{"formula": "polar Pca2₁ phase of HfO2 with 9.38 cat.% Pb and compensating vacancies on 4.69% of O sites", "case": "fully relaxed Hf29Pb3O61 supercell, one special quasi-random structure", "xc": "r2SCAN+rVV10", "mean Born effective charge of Pb [e]": 3.37, "mean Born effective charge of Hf [e]": 5.20, "mean Born effective charge of O [e]": -2.64}
{"formula": "tetragonal (P42/nmc) ZrO2 with Pb on 9.38% of the cation sites and compensating vacancies on 4.69% of the O sites", "case": "stress-free, one quasi-random Zr29Pb3O61 cell", "xc": "r2SCAN+rVV10", "remark": "the tetragonal cell is distorted, and is tetragonal only on average", "mean Born effective charge of Pb [e]": 3.45, "mean Born effective charge of Zr [e]": 5.42, "mean Born effective charge of O [e]": -2.75}
{"formula": "tetragonal (P42/nmc) HfO2:Pb with Pb at a cation-site fraction of 3.12% and compensating V_O at an O-site fraction of 1.56%", "case": "fully relaxed Hf31PbO63 supercell, one special quasi-random structure", "xc": "r2SCAN+rVV10", "remark": "the tetragonal cell is distorted, and is tetragonal only on average", "mean Born effective charge of Pb [e]": 3.37, "mean Born effective charge of Hf [e]": 5.24, "mean Born effective charge of O [e]": -2.63}
{"formula": "polar Pca2₁ phase of Hf0.5Zr0.5O2 with 3.12 cat.% Pb and compensating vacancies on 1.56% of O sites", "case": "fully relaxed Zr16Hf15PbO63 supercell, one special quasi-random structure", "xc": "r2SCAN+rVV10", "mean Born effective charge of Pb [e]": 3.38, "mean Born effective charge of Hf [e]": 5.26, "mean Born effective charge of Zr [e]": 5.33, "mean Born effective charge of O [e]": -2.66}